Computed values

Calculations on a (112̄0)-oriented Al₂Pd₄TiHf surface in #187 (slab thickness = 4.2 Å) with HISS yield a calculated band gap Eg of 0.0 eV. Calculations on a neutral Sn-on-Si antisite (site 5 of 6) in SnGe9Si6 in R3m (48-atom cell, from the pure elements) with DFT-PBEsol yield a formation energy E_f of 0.2 eV. Calculations on Ta_W (site 1 of 2) in Ir₅W₄Mg in #123 (1 out of 16) with DFT-PBEsol (remark: doubtful) yield an electronic density of states near the Fermi level (within about 0.4 eV) of 0.598 states/eV per atom. With DFT (r2SCAN), we obtain for a (010)-oriented HgMgSe₂ surface in #8 (slab thickness = 6.4 Å) an E_vac − E_VBM of 5.9 eV. With hybrid DFT (HSE06), we obtain for IrSr₃O₆ in #12 a calculated band gap Eg of 1.6 eV. Calculations on Cs₂GeSb₂ in #15 with TPSSh yield a calculated largest energy gap near the Fermi level of 1.055 eV and a calculated gap between the highest occupied and lowest unoccupied levels of 1.055 eV. Calculations on Cu₂AgCa₂ in #15 with MACE-MPA-0 (machine-learned potential) yield a G_VRH of 16.70 GPa, a Young's modulus E in the Hill approximation of 44.11 GPa, a νH of 0.321, a longitudinal acoustic velocity (polycrystalline average) of 3.641 km/s, an isotropic aggregate VS of 1.870 km/s and a Debye characteristic temperature from elastic data of 222.8 K. Calculations on D022 TiAl3 in I4/mmm with r²SCAN+D3(BJ) yield an electronic density of states near the Fermi level (within about 0.4 eV) of 0.420 states/eV per atom.